With DFT-HSE06, we obtain for Ca2Pd3Zn (space group R-3m, #166) an average volume per atom of 19.1 Å3/atom.
Calculations on ZnCd3O4 (space group Pm-3m) with vdW-DF3-opt2 yield an average volume per atom of 12.6 Å3/atom.
With DFT (LDA), we obtain for MgYPdCu (space group F-43m, #216) an average volume per atom of 17.5 Å3/atom.
Calculations on RaSr2Se3 (space group P-3m1) with DFT-r2SCAN yield an average volume per atom of 33.8 Å3/atom.